DFT results

[DFT-PBEsol] Nb₃ZrC₄ (space group R3̄m), C-site O (next to 6 Nb), substituted fraction x = 1/16: lattice parameter along the a axis = 3.185 angstrom, c-axis lattice parameter = 31.16 angstrom, mean dopant-site bond length (CN = 6) = 2.332 angstrom, volume change per atom = 0.104 %
[DFT-r2SCAN] Sn2Ge5Si (space group P3m1): lattice parameter along the a axis = 4.151 angstrom, c-axis lattice parameter = 13.63 angstrom